DFT results

r²SCAN with HSE06 band edges predicts that Cl on O's site in Ca4NiO6 (space group R-3c) (remark: further charges may be stable) has a charge-state transition level (+/0) referenced to the VBM of 1.67 eV and a donor ionization energy (+/0) of 1.37 eV.
HSE06 gives the point defect Sc_i in spinel CdSc2Se4 a charge-state transition level (3+/2+) referenced to the VBM of 1.07 eV and a charge-state transition level (3+/2+) under the CBM of 0.29 eV.
DD-RSH-CAM predicts that the point defect W_Ta in 6H-Ba4Ta2O9 (space group P63/m) has a charge-state transition level (+/0) referenced to the VBM of 5.06 eV, a donor ionization energy (+/0) of 2.07 eV, an acceptor ionization energy (0/-) of 5.87 eV and a charge-state transition level (0/-) under the CBM of 1.26 eV.
r²SCAN+rVV10 with HSE06 band edges predicts that the point defect V_O in Li2HPO3·H2O (space group P21/c) (at (0.11, 0.51, 0.9) on a 4e lattice site) (remark: further charges may be stable) has a charge-state transition level (2+/0) referenced to the VBM of 2.65 eV, a charge-state transition level (2+/0) under the CBM of 5.27 eV, a charge-state transition level (0/2-) referenced to the VBM of 5.76 eV and a charge-state transition level (0/2-) under the CBM of 2.16 eV.